Computed values

When Mn3CoNi12 (P4/mmm) is calculated with PBEsol, the formation energy is -0.1 eV atom⁻¹. When ScZrFeGe2 (C2/m) is calculated with HSE03, the density of states within about 0.2 eV of the Fermi energy is 0.492 states/eV per atom. We ran MS-B86bl on BaNbSb2O8 (P-3m1, trigonal) (remark: doubtful: it includes the strain energy of another functional's geometry) and found that its formation energy is -1.7 eV atom⁻¹. When Ga5Al3TeSe7 (P3m1, trigonal) (-2.25% (0001) biaxial strain) is calculated with HSE06+D3, the calculated bandgap is 0.8 eV. We ran EAM (force field) on ordered W0.5Mo0.5 (Cmm2, orthorhombic) (+1% (001) biaxial strain) and found that its average volume per atom is 16 Å^3/atom. When intermetallic MnPd3Ni12 (P4/mmm, tetragonal) is calculated with optB88-vdW, the density of states within about 0.4 eV of the Fermi energy is 1.440 states/eV per atom, the spin polarization near the Fermi level is -44.79 % and the highest spin magnetic moment among all atomic sites is 3.250 μB. When the tantalum titanium oxide TaTi3O8 (R-3, rhombohedral) is calculated with r²SCAN, the isotropic aggregate VS is 3.763 km/s and the θD from elastic constants is 586.1 K. When GaNbO4 (C2/m) is calculated with B1WC, the calculated bandgap is 5.0 eV. We ran BLYP on CsBrF2 (P6_3/mmc, hexagonal) and found that its θD from elastic constants is 91.94 K. When the cobalt tin telluride CoSnTe (P2_1/c, monoclinic) is calculated with SevenNet-l3i5 (machine-learned potential), the average volume per atom is 21 Å^3/atom. When In3Ga5Se5S3 (P3m1) is calculated with r²SCAN+D3(BJ), the electron effective mass is 0.16 m₀. When CuFeCl3I (P1) is calculated with SevenNet-l3i5 (machine-learned potential) (remark: not the ground state; without LO-TO splitting), the ω_max(Γ) is 336 cm⁻¹. We ran PBEsol on NaCu3ZrSe2S2 (Cmm2, orthorhombic) and found that its average volume per atom is 21 Å^3/atom. We ran r²SCAN on Pb2BiSbTe5 (P1, triclinic) and found that its density ρ is 6.949 g cm⁻³, its mean distance to the closest neighbouring atom is 2.973 Å, its a is 7.820 Å, its cell length b is 7.937 Å, its cell length c is 11.88 Å and its average distance from the Pb site to its 6 nearest neighbors is 3.257 Å. When the hafnium niobium carbide Hf2Nb2C3 (C2/m, monoclinic) is calculated with LDA, the density of states within about 0.2 eV of the Fermi energy is 0.307 states/eV per atom. We ran LDA on ZrSe2O6 (P-3m1) and found that its average volume per atom is 15 Å^3/atom.